First-principles data

Crystal & Space group & Functional & Result & experiment \\
\hline
MnNbBr4Cl2 & C2 & r2SCAN+U+rVV10 & ρ_calc 4.01 g/cm³; signed distance to the hull of all other phases (positive above) 45 meV per atom & - \\
gamma-manganese(III) oxide hydroxide & - & r2SCAN+U & ρ_calc 4.22 g/cm³; signed distance to the hull of all other phases (positive above) 24 meV per atom & density 4.3 g/cm³ (monoclinic, 298 K) \\
RbTa(PO4)2 & C2/m & r²SCAN & ρ_calc 3.98 g/cm³; signed distance to the hull of all other phases (positive above) -17 meV per atom; cohesive energy E_c 5.86 eV atom⁻¹ & - \\
Cs2InAsTe & Ima2 & r²SCAN & ρ_calc 4.39 g/cm³; signed distance to the hull of all other phases (positive above) 50 meV per atom; cohesive energy E_c 2.63 eV atom⁻¹ & - \\
KLaTc2O6 & Fm-3m & r²SCAN & ρ_calc 6.33 g/cm³; cohesive energy E_c 5.71 eV atom⁻¹ & - \\
cupric sulfide (CuS) & R-3m & r²SCAN & ρ_calc 4.42 g/cm³; cohesive energy E_c 3.59 eV atom⁻¹; density of states at the Fermi level 0.957 per eV per atom & CuS (P63/mmc): cohesive energy 668 kJ/mol (heats of formation); CuS (hexagonal, P63/mmc): density 4.6 g/cm³ (298 K) \\
Li4Cr2TcO7 & P1 & r2SCAN+U & ρ_calc 4.64 g/cm³; signed distance to the hull of all other phases (positive above) 30 meV per atom & - \\
LaOsC2 & Cc & r²SCAN & ρ_calc 9.72 g/cm³; signed distance to the hull of all other phases (positive above) 132 meV per atom; cohesive energy E_c 6.97 eV atom⁻¹; density of states at the Fermi level 0.28 per eV per atom & - \\
K3BiO4 & P-1 & r²SCAN & ρ_calc 4.28 g/cm³; signed distance to the hull of all other phases (positive above) -49 meV per atom; cohesive energy E_c 3.46 eV atom⁻¹ & - \\
Co2VO4 & Fd-3m & r2SCAN+rVV10 & ρ_calc 5.46 g/cm³; signed distance to the hull of all other phases (positive above) 52 meV per atom; cohesive energy E_c 5.57 eV atom⁻¹; density of states at the Fermi level 0.10 per eV per atom & - \\
lithium beryllium silicate (Li2BeSiO4) & C2221 & r²SCAN & ρ_calc 2.65 g/cm³; signed distance to the hull of all other phases (positive above) 7 meV per atom; cohesive energy E_c 5.70 eV atom⁻¹ & Li2BeSiO4 (liberite, Pc): density 2.688 g/cm³ \\
ScCr(BO3)2 & R-3 & r²SCAN & ρ_calc 3.82 g/cm³; signed distance to the hull of all other phases (positive above) 3 meV per atom; cohesive energy E_c 6.59 eV atom⁻¹ & - \\
K4NiSn4 & P42/n & r²SCAN & ρ_calc 3.54 g/cm³; signed distance to the hull of all other phases (positive above) 98 meV per atom; cohesive energy E_c 2.58 eV atom⁻¹ & - \\
paramontroseite VO2 & Pnma & r2SCAN+U & ρ_calc 4.27 g/cm³; signed distance to the hull of all other phases (positive above) 46 meV per atom & density 4 g/cm³ (paramontroseite, orthorhombic) \\
LiSb(BO3)2 & P63/m & r²SCAN & ρ_calc 4.06 g/cm³; signed distance to the hull of all other phases (positive above) 33 meV per atom; cohesive energy E_c 5.54 eV atom⁻¹ & - \\
CaRuSiO5 & C2/c & r²SCAN & ρ_calc 4.47 g/cm³; cohesive energy E_c 5.87 eV atom⁻¹ & - \\